r2SCAN gives an added carbon atom in amorphous Ta50C25N25 (in one cell, at the most stable site, with nearby atoms C 1.46, Ta 2.14, Ta 2.28, Ta 2.39, Ta 2.46, Ta 2.47, Ta 2.68 Å away) (remark: a learned potential made the glass) a frequency of the lowest of three localized C vibrations with the host held fixed of 412 cm-1, a C vibrational frequency (host atoms fixed, middle of three modes) of 508 cm-1 and a highest of the three C vibrational frequencies with host atoms fixed of 873 cm-1.

r2SCAN predicts that an added carbon atom in amorphous Ti35Si22N43 (single-cell value, site of lowest energy, neighbors Si (1.85 Å), Si (1.85 Å), Si (1.86 Å), Si (1.88 Å)) (remark: a most stable site has a host atom moved to another place, and a lower one may have been missed; a learned potential made the glass) has a frequency of the lowest of three localized C vibrations with the host held fixed of 673 cm-1, a C vibrational frequency (host atoms fixed, middle of three modes) of 710 cm-1 and a highest of the three C vibrational frequencies with host atoms fixed of 839 cm-1.